Simulation summary

hybrid DFT (HSE06) gives hydrogen interstitial close to the amorphous HfO2/amorphous SiO2 interface (d = 4.0 Å from interface 1 into a-HfO2, bonding: 1 O (q = +2), 3 Hf (q = -1)) (remark: one site in one model; the glass itself may hold the carrier; not converged with the cell's size; this method missed its lab check) a transition level above valence band of amorphous HfO2 (+2/+1) of 0.09 eV, a transition level below conduction band of amorphous HfO2 (+2/+1) of 5.46 eV, a transition level above valence band of amorphous SiO2 (+2/+1) of 0.86 eV and a transition level below conduction band of amorphous SiO2 (+2/+1) of 6.61 eV.
HSE06+D3(BJ) predicts that a Mo vacancy near the interface of amorphous HfO2 on monolayer MoS2 (3.0 Å into the monolayer MoS2 from interface 1, at a site bonded to 6 S) (remark: one site in one model; includes a wider rearrangement of the stack; the carrier is trapped on other atoms nearby; not converged with the cell's size; this method missed its lab check) has a transition level above valence band of amorphous HfO2 (0/-2) of 2.35 eV and a transition level below conduction band of amorphous HfO2 (0/-2) of 3.20 eV.
hybrid DFT (HSE06) predicts that O vacancy near the amorphous HfO2/amorphous Al2O3 interface (in the amorphous HfO2, 5.5 Å away from interface 1) (remark: one site in one model; a metastable level; this method missed its lab check) has a transition level above valence band of amorphous HfO2 (+1/0) of 4.15 eV.